Q: What does rev-vdW-DF2//r2SCAN+rVV10 give for the reaction O-AlMeCl* + H2O → O-AlMe(OH)* + HCl (co-reactant's ligand exchange; following O-H* + AlMe2Cl → O-AlMeCl* + CH4; the grafted Al is bonded to one O and one OH of the surface) on low-cristobalite SiO2(101) carrying 4.9 single (Q³) SiOH groups per 100 Å² (slab area 1.63 nm² per cell) (remark: not checked against measurements; includes a rearrangement of the surface)?
A: The binding energy of the reactant to the surface (negative if bound) is -1.02 eV.

Task: estimate the rev-vdW-DF2//r2SCAN+rVV10 result for the reaction N-SiH2(SiH3)* + NH3 → N-SiH2(NH2)* + SiH4 (co-reactant's ligand exchange; following N-H* + Si3H8 → N-SiH2(SiH3)* + SiH4; the grafted Si is bonded to one NH of the surface) on β-Si3N4(0001) surface with 6.0 NH2/nm² and 6.0 NH/nm² (slab area 1.50 nm² per cell) (remark: not checked against measurements).
Answer: binding energy of the reactant to the surface (negative if bound) -0.30 eV, reaction energy from separated reactants to separated products -0.48 eV, E(adsorbed products before desorption) − E(separated reactants) -0.66 eV and gaseous product desorption energy 0.18 eV

Task: estimate the HSE06-D3(BJ)//r2SCAN+rVV10 result for the reaction PH2C(CH3)3(g) → PH2* + C(CH3)3* (dissociative adsorption; PH2 goes to the Si rest atom and C(CH3)3 to the Si adatom) at an adatom and the nearest rest atom (bare Si and bare Si) on clean silicon (111) surface with a 2×2 array of adatoms (periodic surface cell, 1.54 nm²) (remark: not checked against measurements; the surface has already gained unpaired spins).
Answer: E_ads of the unreacted molecule (negative = bound) -1.50 eV

Task: estimate the r2SCAN+rVV10 result for the etch step (*Ge)2GeF2 + Cl2(g) → (*Ge)GeClF2 + *GeCl (Cl2 breaking the Ge-Ge back bond; once the site has reacted with 1 F2) on Ge(111) whose top-layer Ge atoms each carry one F (1.25 nm^2 surface supercell) (remark: not checked against measurements; an adsorbed atom starts beneath the surface).
Answer: adsorption energy E_ads prior to reaction, with negative values for exothermic adsorption -0.26 eV and reaction energy from the separated reactants to the product, at the best site found -1.87 eV

Q: What does RPBE//r2SCAN+rVV10 give for the ligand transfer F* + AlCl(CH3)2 → CH3* + AlFCl(CH3), which hands CH3 to a top Al atom (originally bonded to 3 O and 3 F; already with 1 CH3 in place of as many F) on fluorine-passivated α-Al2O3(0001) with 15.3 fluorine atoms per nm² (1.37 nm^2 surface supercell) (remark: not checked against measurements)?
A: The adsorption energy E_ads prior to reaction, with negative values for exothermic adsorption is 0.23 eV and the ΔE_rxn (separated reactants → separated products, lowest-energy surface configuration found) is 1.45 eV.

Q: What does r2SCAN+rVV10 give for the etch step (*Si)3CH + OH(g) → (*Si)3C• + H2O(g) (OH• taking H) on fully H-passivated 4H-SiC(000-1) surface, with one H bonded to every outermost C atom (0.98 nm^2 surface supercell) (remark: not checked against measurements; on the hexagonally stacked one of this polytype's two terraces; the gas has taken charge in one state, which semilocal DFT tends to put too low)?
A: The adsorption energy E_ads prior to reaction, with negative values for exothermic adsorption is -0.39 eV.

Task: estimate the r2SCAN+rVV10 result for the ligand transfer F* + HBr → Br* + HF, which hands Br to a top Hf atom (originally bonded to 5 F and 3 O) on fluorinated (-111) surface of monoclinic HfO2 with 18.3 F atoms per nm² (1.31 nm^2 surface supercell) (remark: not checked against measurements; the starting site has a lower form; the surface is metastable, as it has a lower form).
Answer: adsorption energy E_ads prior to reaction, with negative values for exothermic adsorption -0.37 eV and ΔE_rxn (separated reactants → separated products, lowest-energy surface configuration found) 0.47 eV